First-principles data

amorphous indium gallium zinc oxide with an atomic ratio of In:Ga:Zn = 3:1:1, In atom (bonded to 6 O; 3.18 Å from the defect) at interstitial H (charge -1; as H on metal; nearest metals Zn at 1.9 Å, In at 1.9 Å, In at 2.1 Å, In at 3.1 Å and In at 3.2 Å)
functional: HSE06 on r²SCAN geometries
remark: such values missed their lab check, which had only other elements; a learned potential made the glass; usually not the lowest form at this charge; includes a lasting rearrangement of the glass
QCC C_Q for In-115: -263 MHz